dried amorphous SiO2 substrate with exposed, strained silicon sites and 1.4 × 10¹⁴ free OH groups per cm², C atom (bonded to 3 H and O; one of 4 alike) of intact adsorbed Hf(OMe)4, adsorption density 0.69 nm⁻² by PBEsol ΔSCF on r²SCAN+rVV10 geometries (remark: not checked against measurements; one small patch, and a learned potential made the glass; the surface is metastable, as it has a lower form; at best metastable, as a reacted form is lower) -> core-level C 1s binding-energy shift (relative to C bonded to 3 H and O in gaseous Hf(OMe)4) 0.76 eV